| Crystal | System | Theory | Remark | Lowest-formation-energy charge state with the Fermi level at the valence band edge of amorphous In2O3 [e] | Most stable charge state when EF lies at the CBM of a-In2O3 [e] |
|---|---|---|---|---|---|
| Ga_In-H complex near the a-HfO2/a-In2O3 interface | 3.1 angstroms inside the In2O3 (amorphous) from interface 1 | HSE06 | one site in one model; shallow levels aren't counted | 3 | 1 |